First-principles data

## monoclinic TlIn3Ga4C6 (space group Pm)
OFR2 results
remark: doubtful: it includes the strain energy of another functional's geometry
E_mix (ref. In3Ga5C6 and Tl5In3C6, both Pm): 20.93 meV/atom

## orthorhombic Sc2Co2Si(1 0 0) (space group Immm), t_film = 7.5 Å
TM results
calculated bandgap energy: 0.0 eV

## tetragonal Zn2PBr (space group I-42d)
mBEEF results
remark: doubtful
m_h* (harmonic average over directions): 0.841 mₑ

## tetragonal Co4Pt4Ni (space group I4/mmm)
EAM (force field) results
remark: without LO-TO splitting
top zone-centre optical mode: 250 cm-1

## orthorhombic Bi2InSbTe6 (space group Imm2)
PBEsol results
incompressibility: 49 GPa

## NbCoSi (space group F-43m), Fe substituting for Co, 1 in 16
EV93 results
calculated largest energy gap near the Fermi level: 0.744 eV
calculated energy gap between occupied and unoccupied states: 0.000 eV

## VW3CN3 (space group P3m1)
PBEsol results
second-order elastic constant C33: 787.6 GPa
second-order elastic constant C44: 170.1 GPa
Voigt-Reuss-Hill Poisson ratio ν_VRH: 0.266
aggregate compressional wave velocity V_P: 6.920 km s⁻¹
transverse sound velocity v_t of the polycrystalline aggregate: 3.908 km s⁻¹
θ_D^el: 605.8 K

## orthorhombic Ga3AlNAs3 (space group Pmm2), neutral interstitial O (O_i), periodic cell with 32 atoms
HSE06 results
calculated largest energy gap near the Fermi level: 0.955 eV
calculated energy gap between occupied and unoccupied states: 0.955 eV

## InAlSb2 (space group R3m), Cd substituting for In, under -1% of biaxial strain in the (0001) plane ({111} on the underlying cubic axes), 1 in 7
r2SCAN+rVV10 results
remark: doubtful: it includes the strain energy of another functional's geometry
substitutional energy: 0.6 eV

## tetragonal Pd3AgCu2 (space group P4/mmm)
OFR2 results
electronic DOS in a window of about ±0.4 eV centered on the Fermi energy: 1.060 states/eV per atom

## monoclinic V5Al (space group C2/m), Nb on the vanadium site (Nb_V) (site 1 of 3), 1 in every 20 substituted
r2SCAN results
electronic DOS in a window of about ±0.4 eV centered on the Fermi energy: 1.003 states/eV per atom

## cubic aluminium(0 0 1) (space group P4_132), t_film = 5.2 Å
mBEEF results
work function Φ: 4.4 eV
measured: Al (fcc, Fm-3m): work function 4.41 eV ((001) face)